DFT results

| formula | symmetry | functional | result |
|---|---|---|---|
| Al1 Ba1 Ga1 S4 | P4/nbm | r2SCAN+rVV10 | rms displacement at 298 K (Ba, c) 0.139 Å; rms displacement at 298 K (Ba, perpendicular to c) 0.102 Å; rms displacement at 298 K (Ga, c) 0.078 Å; rms displacement at 298 K (Ga, perpendicular to c) 0.114 Å; rms displacement at 298 K (Al, c) 0.085 Å; rms displacement at 298 K (Al, perpendicular to c) 0.107 Å |
| Ge1 In1 O3 | P-31m | r²SCAN | rms displacement at 298 K (In, c) 0.094 Å; rms displacement at 298 K (In, perpendicular to c) 0.064 Å; rms displacement at 298 K (Ge, c) 0.064 Å; rms displacement at 298 K (Ge, perpendicular to c) 0.067 Å; rms displacement at 298 K (O, c) 0.095 Å; rms displacement at 298 K (O, perpendicular to c) 0.078 Å |
| Al2 Ge1 O4 | Ama2 | r²SCAN | rms displacement at 298 K (Al, a) 0.077 Å; rms displacement at 298 K (Al, b) 0.086 Å; rms displacement at 298 K (Al, c) 0.072 Å; rms displacement at 298 K (Ge, a) 0.086 Å; rms displacement at 298 K (Ge, b) 0.087 Å; rms displacement at 298 K (Ge, c) 0.083 Å |
| CaHfS3 | Pnma | r²SCAN | rms displacement at 298 K (S, a) 0.091 Å; rms displacement at 298 K (S, b) 0.097 Å; rms displacement at 298 K (S, c) 0.095 Å |
| BaPr2Sc2O7 | P42/mnm | r²SCAN | rms displacement at 298 K (O, c) 0.087 Å; rms displacement at 298 K (O, perpendicular to c) 0.085 Å |
| K2 Mo1 O9 P2 | C2/c | r²SCAN | rms displacement at 298 K (K, a) 0.142 Å; rms displacement at 298 K (K, b) 0.161 Å; rms displacement at 298 K (K, c) 0.147 Å; rms displacement at 298 K (Mo, a) 0.098 Å; rms displacement at 298 K (Mo, b) 0.117 Å; rms displacement at 298 K (Mo, c) 0.094 Å |
| Cu1 Ge1 S3 | P21/m | r2SCAN+rVV10 | rms displacement at 298 K (Cu, a) 0.104 Å; rms displacement at 298 K (Cu, b) 0.104 Å; rms displacement at 298 K (Cu, c) 0.167 Å; rms displacement at 298 K (Ge, a) 0.091 Å; rms displacement at 298 K (Ge, b) 0.089 Å; rms displacement at 298 K (Ge, c) 0.136 Å |
| cobaltite (CoAsS) | - | r²SCAN | rms displacement at 298 K (S, a) 0.058 Å; rms displacement at 298 K (S, b) 0.059 Å; rms displacement at 298 K (S, c) 0.059 Å |
| LaAlTe2 | Pm | r2SCAN+rVV10 | rms displacement at 298 K (Te, a) 0.093 Å; rms displacement at 298 K (Te, b) 0.093 Å; rms displacement at 298 K (Te, c) 0.088 Å |
| Ba2 O3 Sr1 | Immm | r²SCAN | rms displacement at 298 K (Ba, a) 0.093 Å; rms displacement at 298 K (Ba, b) 0.091 Å; rms displacement at 298 K (Ba, c) 0.094 Å; rms displacement at 298 K (Sr, a) 0.087 Å; rms displacement at 298 K (Sr, b) 0.099 Å; rms displacement at 298 K (Sr, c) 0.085 Å |
| BaGaPO | P3m1 | r²SCAN | rms displacement at 298 K (O, c) 0.095 Å; rms displacement at 298 K (O, perpendicular to c) 0.120 Å |
| kesterite-type Cu2ZnGeS4 | - | r²SCAN | rms displacement at 298 K (S, c) 0.090 Å; rms displacement at 298 K (S, perpendicular to c) 0.089 Å |
| Mo1 P1 | I41md | r²SCAN | rms displacement at 298 K (Mo, c) 0.056 Å; rms displacement at 298 K (Mo, perpendicular to c) 0.051 Å; rms displacement at 298 K (P, c) 0.059 Å; rms displacement at 298 K (P, perpendicular to c) 0.058 Å |
| Ba1 Ge3 | P63/mmc | r²SCAN | rms displacement at 298 K (Ba, c) 0.136 Å; rms displacement at 298 K (Ba, perpendicular to c) 0.101 Å; rms displacement at 298 K (Ge, c) 0.140 Å; rms displacement at 298 K (Ge, perpendicular to c) 0.105 Å |
| NaMg2(SO3)2(OH)·H2O | P-1 | r2SCAN+rVV10 | rms displacement at 298 K (H, a) 0.151 Å; rms displacement at 298 K (H, b) 0.152 Å; rms displacement at 298 K (H, c) 0.170 Å; rms displacement at 298 K (S, a) 0.089 Å; rms displacement at 298 K (S, b) 0.091 Å; rms displacement at 298 K (S, c) 0.095 Å |
| ordered Ba3Sb0.5P1.5 | P21/m | r2SCAN+rVV10 | rms displacement at 298 K (P, a) 0.137 Å; rms displacement at 298 K (P, b) 0.128 Å; rms displacement at 298 K (P, c) 0.131 Å |
| Ir1 Ni4 | I4/m | r²SCAN | rms displacement at 298 K (Ni, c) 0.065 Å; rms displacement at 298 K (Ni, perpendicular to c) 0.066 Å; rms displacement at 298 K (Ir, c) 0.058 Å; rms displacement at 298 K (Ir, perpendicular to c) 0.057 Å |
| Sr6CoRu2O12 | C2/m | r2SCAN+U | rms displacement at 298 K (Ru, a) 0.053 Å; rms displacement at 298 K (Ru, b) 0.053 Å; rms displacement at 298 K (Ru, c) 0.059 Å; rms displacement at 298 K (O, a) 0.095 Å; rms displacement at 298 K (O, b) 0.097 Å; rms displacement at 298 K (O, c) 0.090 Å |
| Cr1 In1 Mg1 O4 | P4122 | r2SCAN+U | rms displacement at 298 K (O, c) 0.072 Å; rms displacement at 298 K (O, perpendicular to c) 0.071 Å |
| ikunolite (Bi4S3) | - | r2SCAN+rVV10 | rms displacement at 298 K (Bi, c) 0.141 Å; rms displacement at 298 K (Bi, perpendicular to c) 0.119 Å; rms displacement at 298 K (S, c) 0.121 Å; rms displacement at 298 K (S, perpendicular to c) 0.123 Å |
| O4 Te1 Zn1 | P2/c | r²SCAN | rms displacement at 298 K (O, a) 0.080 Å; rms displacement at 298 K (O, b) 0.077 Å; rms displacement at 298 K (O, c) 0.075 Å |
| Cs2K2TeO5 | P42/mnm | r²SCAN | rms displacement at 298 K (Cs, c) 0.134 Å; rms displacement at 298 K (Cs, perpendicular to c) 0.146 Å; rms displacement at 298 K (K, c) 0.115 Å; rms displacement at 298 K (K, perpendicular to c) 0.125 Å; rms displacement at 298 K (Te, c) 0.078 Å; rms displacement at 298 K (Te, perpendicular to c) 0.096 Å |
| Al3 Ni2 Y1 | P6/mmm | r²SCAN | rms displacement at 298 K (Y, c) 0.085 Å; rms displacement at 298 K (Y, perpendicular to c) 0.070 Å; rms displacement at 298 K (Ni, c) 0.069 Å; rms displacement at 298 K (Ni, perpendicular to c) 0.076 Å; rms displacement at 298 K (Al, c) 0.070 Å; rms displacement at 298 K (Al, perpendicular to c) 0.077 Å |
| Ag1 Ba1 S3 Y1 | Cmcm | r²SCAN | rms displacement at 298 K (Y, a) 0.083 Å; rms displacement at 298 K (Y, b) 0.098 Å; rms displacement at 298 K (Y, c) 0.083 Å; rms displacement at 298 K (S, a) 0.094 Å; rms displacement at 298 K (S, b) 0.098 Å; rms displacement at 298 K (S, c) 0.097 Å |